Simulation summary

Compound; Space group; System; Method; Remark; Result
indium arsenide; F-43m; slip by 1/2[1-10] on the (111) plane, shuffle-type slip, interplanar direction compressed by 3%, energy counted with the work against the fixed normal stress; r2SCAN; -; slip vector magnitude 4.320 Å
magnesium aluminate spinel; -; B_Mg defect; DD-RSH-CAM; -; "shortest B–O separation, defect charge +1 1.40 Å; off-centre displacement of the B atom at charge +1 0.69 Å; shortest B–O separation, defect charge -1 1.47 Å; off-centre displacement of the B atom at charge -1 1.16 Å"
the reaction vtms* → Si(CH3)3* + CH2CH* on Cu(111); -; vtms: vinyltrimethylsilane, SiC5H12; r²SCAN+rVV10//rev-vdW-DF2; not checked against measurements; reaction energy at infinite separation of the adsorbed species 0.26 eV
α-quartz silica; P3_221; N_O defect, charge 0, spin 1/2, about C1 symmetry, nucleus: O with 2 Si at 1.61 to 1.62 Å, 2.74 Å from the atom with the most spin; DD-PBE0 on HSE06 geometries; -; "¹⁷O hyperfine coupling (Axx + Ayy + Azz)/3 -0.15 MHz; anisotropic ¹⁷O hyperfine coupling constant b (A∥ = a + 2b) -1.51 MHz; ¹⁷O CQ -5.37 MHz; net spin within the atom's Voronoi cell 0.006 electrons"
AlN (wurtzite), Si content 6.25% of cation sites, compensating cation vacancies 2.08% of cation sites; -; (0001) layer biaxially strained by -3%, one Al44Si3N48 quasirandom cell, no configurational averaging; r²SCAN+rVV10; -; "mean atomic charge of Al from Bader analysis 2.50 e; mean atomic charge of Si from Bader analysis 3.18 e; mean atomic charge of N from Bader analysis -2.49 e"
gas-phase ion-pair formation e⁻ + MoCp2Br → MoCp2⁺ + Br⁻ + e⁻; -; -; PBE0-D3(BJ)//ωB97X-D3(BJ); not checked against measurements; thermochemical threshold at 0 K 5.49 eV
monoclinic HfO2; P21/c; Cr on Hf's site, charge 0, spin 1, about C1 symmetry, nucleus: Cr with 6 O at 1.80 to 2.28 Å, part of the defect and with the most spin; DD-PBE0 on HSE06 geometries; not checked against measurements; eQV_zz/h at the ⁵³Cr nucleus 23.4 MHz
Si(111) surface covered with adsorbed hydrogen; -; reaction SiCl2(g) + H* → SiHCl2* (insertion in a surface bond) at a surface Si atom, periodic surface cell, 1.15 nm²; r²SCAN+rVV10; not checked against measurements; "adsorption energy before reaction (negative if bound) -0.40 eV; E_rxn (product vs. separated reactants) -1.94 eV"
gas-phase reaction Si(iPr)4 → SiH(iPr)3 + propene; -; -; PBE0-D3(BJ); not checked against measurements; "ΔH_298K for the reaction 113.8 kJ mol⁻¹; entropy change of the reaction at 298 K and 1 bar 201 J/(mol K)"
Si–Ge pair (neutral atoms, isolated); -; lowest electronic state found, unrestricted calculation; scalar-relativistic r²SCAN; -; "net number of unpaired electrons at 0.2 Å 2; net number of unpaired electrons at 0.25 Å 2; net number of unpaired electrons at 0.3 Å 2; net number of unpaired electrons at 0.35 Å 2; net number of unpaired electrons at 0.4 Å 2; net number of unpaired electrons at 0.45 Å 0.00"
gas-phase reaction ZrCl3(NMe2) → ZrCl2(NMe2) + Cl; -; -; ωB97M-V//PBE0-D3(BJ); not checked against measurements; "bond-breaking enthalpy at 298 K 487.5 kJ mol⁻¹; reaction Gibbs free energy at 298 K and 1 bar 448 kJ mol⁻¹; reaction Gibbs free energy at 500 K and 1 bar 421 kJ mol⁻¹; reaction Gibbs free energy at 700 K and 1 bar 394 kJ mol⁻¹"
In-Ga-Zn oxide (amorphous, 1:1:4 metal atomic ratio); -; "Zn atom (bonded to 4 O; 3.66 Å from the defect) at interstitial H (charge -1; as a hydroxyl; nearest metals Zn at 2.2 Å, Zn at 2.7 Å, In at 2.7 Å, Zn at 2.7 Å and Zn at 2.8 Å)"; r2SCAN; "such values missed their lab check; a learned potential made the glass; it may ionize in a larger cell; metals trap two of the electrons, and in HSE06 such forms are almost never as stable as charge +1"; "⁶⁷Zn quadrupolar coupling constant C_Q -25.2 MHz; asymmetry parameter η of the electric field gradient tensor 0.69"